Computed values

Formula; Space group; System; Functional; Remark; Surface energy [J/m²]
La1 Re2; Fd-3m; (111) face, a different cut; DFT-PBE; -; 1.4
RbLaRu4As4; P4/mmm; (001) surface, another cut; DFT-PBE; -; 0.4
Al1 Li1 Pt1 Ti1; F-43m; (331) face; r2SCAN+rVV10; may be polar; 2.2
Li1 O3 Pa1; Cmcm; (010) face; r2SCAN+rVV10; -; 0.6
Mg3Au; P63/mmc; (11-21) surface; DFT (r2SCAN); -; 1.0
Cu4 Dy3 Ge4; Immm; (011) face; DFT (r2SCAN); -; 1.4
Al1 La1 Si3; I4mm; (100) face; DFT (r2SCAN); -; 0.6
Ru4 Ta5 Y1; P4/mmm; (001) face, a different cut; DFT (r2SCAN); -; 1.9
Ac; Fm-3m; (211) surface; DFT (r2SCAN); -; 0.7
cubic zinc(II) sulfide; -; (110) face; r2SCAN+rVV10; -; 0.7
Cs2 Ga4 Ir3 Li1; I4/mmm; (001) face; DFT-PBE; -; 0.0
Bi1 Ir1 Lu1; F-43m; (100) face; r2SCAN+rVV10; -; 1.5